Computed values

HSE06 on r2SCAN geometries predicts that an O atom (bonded to 1 In and 2 Ga; 3.75 Å from the defect) at an O vacancy holding one H (charge +1; as H on metal; the missing O was bonded to 2 In and 1 Ga; nearest metals In at 1.8 Å, In at 2.0 Å, Ga at 2.8 Å, In at 3.6 Å and Ga at 3.7 Å) in amorphous In-Ga-O with In:Ga = 1:1 (remark: such values missed their lab check; a learned potential made the glass; includes a lasting rearrangement of the glass) has a quadrupole coupling C_Q of ¹⁷O of 3.94 MHz.
RPBE//rev-vdW-DF2 predicts that conversion of one MoO2Cl2(g) with 3 H2(g) to Mo(s), releasing 2 HCl(g) and 2 H2O(g) (remark: this method missed its lab check, putting depositions too far uphill) has an electronic reaction energy of 0.74 eV, a reaction free energy with each gas at 1 bar (200 °C) of 0.96 eV, a reaction free energy with each gas at 1 bar (300 °C) of 0.93 eV and a reaction free energy with each gas at 1 bar (400 °C) of 0.90 eV.
HSE06 + transition-state theory with r2SCAN prefactors predicts that O-site vacancy in amorphous quaternary In–Ga–Zn–O, In:Ga:Zn = 3:1:1 (realization no. 8 of the 168-atom cell) (remark: a learned potential made the glass; not checked against measurements) has an activation energy of the defect's diffusivity (charge +2, 100 to 400 °C) of 1.54 eV and a log10 of the diffusivity's Arrhenius prefactor in cm²/s (charge +2, 100 to 400 °C) of -2.1.
RPBE//r2SCAN+rVV10 predicts that the etch step *Zr + *OH + HCl(g) → *Zr-Cl + H2O(g) (HCl turning OH into H2O; once the site has reacted with 1 HCl) on bare monoclinic ZrO2(-111) (1.33 nm² cell) (remark: not checked against measurements; other bonds change too) has a reaction energy (from the separated reactants to the separated products) of -0.10 eV, a reaction energy (from the separated reactants to the separated products, at the best site found) of -0.15 eV and a desorption energy of the gaseous product of 0.19 eV.
r2SCAN+rVV10 gives layered hexagonal AlN doped with 16.7 cat% Lu, held flat (in-plane lattice fixed to that of wurtzite (0001) at +2% biaxial strain, one Al40Lu8N48 special quasirandom structure) a mean Bader charge of Al of 2.52 e, a mean Bader charge of Lu of 1.91 e and a mean Bader charge of N of -2.41 e.
r²SCAN predicts that a free-standing (11-20) slab, 1.75 nm thick, of tungsten monocarbide in P-6m2 (number of atomic layers: 12, T: 300 K, transport axis: [1-100]) (remark: not checked against measurements; magnetic here, unlike the bulk, perhaps spuriously; functionals differ widely on its moments) has a ballistic conductance per width (Fermi level shifted by -0.2 eV) of 6.75 G₀/nm, a ballistic conductance per width (Fermi level shifted by -0.1 eV) of 6.46 G₀/nm, a ballistic conductance per width (Fermi level shifted by +0.1 eV) of 6.05 G₀/nm and a ballistic conductance per width (Fermi level shifted by +0.2 eV) of 5.79 G₀/nm.
RPBE//rev-vdW-DF2 gives the reaction Rh(C2H4)2Cp(g) + 15/2 HCHO(g) → Rh(s) + 2 C2H4(g) + 15/2 CO(g) + 5 CH4(g) (remark: this method missed its lab check, putting depositions too far uphill) an electronic reaction energy of -3.88 eV, a reaction free energy with each gas at 1 bar (200 °C) of -8.21 eV, a reaction free energy with each gas at 1 bar (300 °C) of -9.06 eV and a reaction free energy with each gas at 1 bar (400 °C) of -9.90 eV.
rev-vdW-DF2 gives an ordered monolayer of the phosphonic acid C11H25O3P (R-PO(OH)2 → RPO3H* + H*, R = undecyl, H* on a surface anion) on bare monoclinic HfO2(-111) (2.29 molecules per nm², 1 per cell) (remark: not checked against measurements; protons moved, so the layer isn't quite the equation's product) a reaction energy per molecule (from the uncoated surface and the gas, negative if favourable) of -4.33 eV and a reaction energy per area (from the uncoated surface and the gas, negative if favourable) of -9.9 eV/nm².
r2SCAN+rVV10 gives the etch step *WOCl + *Cl → WOCl2(g) (the W is an adatom, and takes Cl from the terrace) on W(110) with 0.9 Cl per nm² on its terrace (1.13 nm² cell) a Bader charge of the reacting Cl atom at the transition state of -0.59 e.
rev-vdW-DF2//r2SCAN+rVV10 gives tricarbonyl(2,3-dimethylbutadiene)ruthenium adsorbed on β-Si3N4(0001) with 6.0 OH/nm² and 6.0 NH/nm² (A = 1.50 nm² per cell) (remark: not checked against measurements; the slab has a lower form) a molecular adsorption energy (negative if bound) of -0.54 eV.
PW6B95-D3(BJ)//ωB97X-D3(BJ) predicts that the product complex (PC) for the abstraction TiCl4(g) + SiCl3(g) → TiCl3(g) + SiCl4(g) (doublet state) (remark: not checked against measurements) has an enthalpy at 298 K relative to the separated reactants of -112.4 kJ/mol.
RPBE on r2SCAN geometries gives vacancy-mediated Zn diffusion in TiAlN2 in I4_1/amd (ordered alloy, substitutional on the N site, paired with a N vacancy) (remark: not checked against measurements) a solute-vacancy binding energy (positive if they attract) of 0.89 eV.
ωB97M-V//ωB97X-D3(BJ) predicts that the gas-phase dissociation CrOBr2⁺ → CrBr2 + O⁺ (remark: not checked against measurements; unsure, as CCSD(T) disagrees; spin-contaminated) has a dissociation energy at 0 K of 7.77 eV.
rev-vdW-DF2 predicts that Al(C2H5)3_ad on the NiAl(110) facet terminated by both Al and Ni and already bearing CO at a surface density of 6.4 nm⁻² (in-plane cell area 0.94 nm²) has a longest Al-C bond length within the adsorbate of 2.02 Å and a longest C-C bond length within the adsorbate of 1.54 Å.
HSE06 on r2SCAN geometries predicts that an H atom (neighbours Zn at 1.63 Å (which has 3 O), In at 1.89 Å (4 O); nearest O at 2.73 and 2.77 Å) at an O vacancy holding two H (charge 0; as two H on metals; the missing O was bonded to 1 In, 1 Ga and 1 Zn; nearest metals Zn at 2.6 Å, In at 2.6 Å, Ga at 2.7 Å, Zn at 2.9 Å and Zn at 3.2 Å) in amorphous InGaZnO4 of low density (5.53 g/cm³) (remark: such values missed their lab check, which had only other elements; a learned potential made the glass) has a quadrupole coupling C_Q of ²H of 0.084 MHz and a field-gradient asymmetry η of 0.12.
r²SCAN gives Y,Gd-codoped t-HfO2 (P42/nmc) with 3.12% Y and 3.12% Gd on the cation sublattice and 1.56% of O sites vacant for charge compensation (cell and ions relaxed to zero stress, single Hf30YGdO63 SQS cell) (remark: not checked against measurements; the tetragonal cell has distorted in this method; 4f levels left out) a calculated band gap (counting any defect levels) of 5.00 eV.